1. tetragonal Cd$_5$OSe$_4$ (I-4m2): DFT-r2SCAN shear modulus 15 GPa, Young's modulus E 41 GPa
2. BaMn2Fe4O11 (P63/mmc): r2SCAN+U shear modulus 105 GPa, Young's modulus E 268 GPa
3. orthorhombic NiHf$_2$N (Cmcm): DFT-r2SCAN shear modulus 80 GPa, Young's modulus E 213 GPa
4. rhombohedral TaLuC$_2$ (R-3m): DFT-r2SCAN shear modulus 183 GPa, Young's modulus E 434 GPa
5. rhombohedral ordered InSb$_{0.5}$P$_{0.5}$ (R3m): DFT-r2SCAN shear modulus 26 GPa, Young's modulus E 68 GPa
6. orthorhombic CrScO$_4$ (Cmmm): r2SCAN+U shear modulus 95 GPa, Young's modulus E 247 GPa
7. Y3MoO6 (R-3): r2SCAN+U shear modulus 61 GPa, Young's modulus E 162 GPa
8. Sr5Bi3 (P63/mcm): r2SCAN+rVV10 shear modulus 22 GPa, Young's modulus E 53 GPa
9. PbSnTeO6 (P-31c): DFT-r2SCAN shear modulus 46 GPa, Young's modulus E 119 GPa
10. monoclinic ZrY$_3$N$_4$ (C2/m): DFT-r2SCAN shear modulus 143 GPa, Young's modulus E 343 GPa
11. Li5MgIn2 (R-3m): DFT-r2SCAN shear modulus 22 GPa, Young's modulus E 52 GPa
12. orthorhombic WCr$_2$O$_6$ (Pbcn): r2SCAN+U+rVV10 shear modulus 90 GPa, Young's modulus E 235 GPa
13. rhombohedral Sb (R-3m): r2SCAN+D4 shear modulus 26 GPa, Young's modulus E 64 GPa; vs expt.: shear modulus = 19.6 GPa (291 K), Young's modulus = 77.9 GPa (as-cast)
14. hexagonal InAuCe (P-62m): DFT-r2SCAN shear modulus 35 GPa, Young's modulus E 90 GPa
15. tetragonal AlNi$_7$ (I4/mmm): DFT-r2SCAN shear modulus 100 GPa, Young's modulus E 257 GPa
16. VAl12 (Im-3): DFT-r2SCAN shear modulus 52 GPa, Young's modulus E 132 GPa
17. cubic AlMn$_3$C (Pm-3m): DFT-PBEsol shear modulus 148 GPa, Young's modulus E 369 GPa
18. orthorhombic CoHf$_4$N$_2$ (Cmcm): DFT-r2SCAN shear modulus 130 GPa, Young's modulus E 320 GPa
19. Sc4GeTe4 (C2/m): r2SCAN+D4 shear modulus 35 GPa, Young's modulus E 86 GPa
20. hexagonal In$_3$Pd$_3$Mg$_2$ (P6$_3$/mcm): DFT-r2SCAN shear modulus 35 GPa, Young's modulus E 93 GPa
21. Co3Sn2S2 (R-3m): DFT-r2SCAN shear modulus 63 GPa, Young's modulus E 158 GPa
22. BaPtZn3 (Imma): DFT-r2SCAN shear modulus 23 GPa, Young's modulus E 62 GPa
23. orthorhombic SnSc$_3$Sb$_2$ (Cmcm): DFT-r2SCAN shear modulus 37 GPa, Young's modulus E 95 GPa
24. orthorhombic Mn$_3$B (Cmcm): DFT-r2SCAN shear modulus 117 GPa, Young's modulus E 261 GPa
25. orthorhombic WNbTa (Fmm2): r2SCAN+rVV10 shear modulus 60 GPa, Young's modulus E 165 GPa; vs expt.: WNbTa (bcc, Im-3m): Young's modulus = 316.7 GPa (film, nanoindentation)
26. orthorhombic ordered Mg$_{0.25}$Zn$_{0.75}$O (Pmn2$_1$): r2SCAN+rVV10 shear modulus 42 GPa, Young's modulus E 116 GPa
27. Mg30NbVO32 (P4/mmm): r2SCAN+U shear modulus 128 GPa, Young's modulus E 305 GPa
28. V5Ge3 (P63/mcm): r2SCAN+rVV10 shear modulus 92 GPa, Young's modulus E 222 GPa
29. orthorhombic GaMg$_2$PN$_4$ (Pmn2$_1$): r2SCAN+rVV10 shear modulus 89 GPa, Young's modulus E 229 GPa
30. CaMn2Bi2 (P-3m1): DFT-r2SCAN shear modulus 23 GPa, Young's modulus E 59 GPa
31. Chevrel-phase Mo$_6$SmS$_8$: DFT-r2SCAN shear modulus 49 GPa, Young's modulus E 124 GPa
32. hexagonal tricopper silicide (P6$_3$/mmc): DFT-r2SCAN shear modulus 62 GPa, Young's modulus E 166 GPa